Simulation summary

crystal & space group & method & remark & mean altermagnetic splitting in HSE06 [eV] \\
\hline
Cu$_2$(BO$_3$)(NO$_3$) & C2 & a test of r2SCAN+U's magnetic order (no splitting calculated) & not an altermagnet & 0.000 \\
neodymium orthoferrite & Pnma & a study of an altermagnet's splitting in HSE06 (with r2SCAN's k-mesh correction) & from a coarse k-mesh & 0.008 \\
SrCaFeNbO6 & C2/c & HSE06 & - & 0.099 \\
MnFe$_2$F$_9$ & C2/c & HSE06 & - & 0.053 \\
Ba$_2$Sr$_2$MnFeTaWO$_{12}$ & P$\bar{4}$ & a test of r2SCAN's magnetic order (no splitting calculated) & not an altermagnet & 0.000 \\
potassium tetrafluoroferrate(III) & Pnma & a test of r2SCAN+U's magnetic order (no splitting calculated) & - & 0.000 \\
Mg3V5O8 & P42/mmc & HSE06 & - & 0.075 \\
Bi$_2$O$_3$(SeO$_4$) & P2$_1$ & a test of r2SCAN's magnetic order (no splitting calculated) & not an altermagnet & 0.000 \\
NiFeO$_2$(OH)$_2$ & Cc & a test of r2SCAN+U's magnetic order (no splitting calculated) & not an altermagnet & 0.000 \\
CuMoO$_3$ & C2/c & a test of r2SCAN+U's magnetic order (no splitting calculated) & not an altermagnet & 0.000 \\
O4ReTi & I41md & a test of r2SCAN's magnetic order (no splitting calculated) & not an altermagnet & 0.000 \\
V$_5$O$_8$ & Cc & a test of r2SCAN+U's magnetic order (no splitting calculated) & not an altermagnet & 0.000 \\